Calculated properties

When tetragonal Pd<sub>5</sub>PbP [P4/mmm, No. 123] is calculated with TM, the N(E) within ~0.2 eV of E<sub>F</sub> is 0.410 states/eV per atom. When rhombohedral Lu<sub>8</sub>O<sub>8</sub>H<sub>7</sub>F [R3m, No. 160] (20 GPa) is calculated with r2SCAN, the effective mass of electrons is 0.84 m₀. When monoclinic ordered Hf<sub>0.5</sub>Zr<sub>0.5</sub>S<sub>1.5</sub>Se<sub>0.5</sub> [Cm, No. 8] is calculated with r2SCAN+D3(BJ), the orientationally averaged effective hole mass (harmonic average) is 0.741 m₀. When rhombohedral S [R-3, No. 148] is calculated with LDA, the threshold energy for strong absorption (10 per micrometer) is 2.912 eV, the spectral reflectance at 589 nm is 21.32 %, the RI at 589 nm is 2.715, the optical constant k at λ = 589 nm is 0.008, the RI at 193 nm is 1.810 and the optical constant k at λ = 193 nm is 0.506. Measurements on S (Fddd) find a refractive index of 2.038 (native sulphur). When Fe4Cu3Pt2 [Imm2] is calculated with HSE06, the formation energy from the elements is -0.20 eV atom⁻¹. We ran r2SCAN on triclinic Pt<sub>2</sub>NiPdO<sub>8</sub> [P-1, No. 2] (remark: doubtful: it includes the strain energy of another functional's geometry) and found that its formation energy from the elements is -0.59 eV atom⁻¹. We ran HSE06 on orthorhombic Ta<sub>5</sub>WNb<sub>6</sub> [Immm, No. 71] and found that its formation energy from the elements is 0.00 eV atom⁻¹. When orthorhombic Sn<sub>2</sub>Si<sub>2</sub>CGe<sub>3</sub> [Cmm2, No. 35] is calculated with LDA (remark: doubtful: it includes the strain energy of another functional's geometry), the formation energy from the elements is 0.33 eV atom⁻¹.